When monoclinic Hf$_2$N$_8$Sn$_3$Zr in C2/m, monoclinic is calculated with PET-OMat-S (machine-learned potential), the mean atomic volume is 13.6 Å3/atom.

We ran MS2 on trigonal AgCoCuIn in P3m1, trigonal and found that its theoretical energy gap is 0.00 eV.

We ran GGA-PBEsol on a two-dimensional (2D) nanosheet of ordered MoSe$_{0.5}$STe$_{0.5}$ and found that its mixing enthalpy ΔH$_{mix}$ with respect to Mo$_2$S$_3$Te and Mo$_2$Se$_3$Te in the same 2D structure is -4.524 meV per atom.

We ran GW (G0W0 from PBE) on tetragonal ordered Hf$_{0.5}$Zr$_{0.5}$GeO$_4$ in I$\bar{4}$, tetragonal and found that its theoretical energy gap is 5.76 eV.

When cubic ordered Mg$_{0.75}$Zn$_{0.25}$O in P$\bar{4}$3m, cubic is calculated with GGA-PBE, the bulk elastic modulus is 118 GPa.

We ran GGA-PBE on orthorhombic Cd$_3$SeTe$_2$(100) surface in Imm2, orthorhombic (d$_{slab}$ = 9.0 Å) (remark: doubtful: it includes the strain energy of another functional's geometry) and found that its E$_{surf}$ is 0.20 J/m2.

We ran CHGNet 0.3.0 (machine-learned potential) on the (100) surface of GaAl3N4 in Pmn21 (4.7 Å film) and found that its E$_{surf}$ is 1.54 J/m2.

When Ga3AlP2As2 in R3m is calculated with DFT-LDA (remark: doubtful: it includes the strain energy of another functional's geometry), the formation energy is -0.41 eV per atom.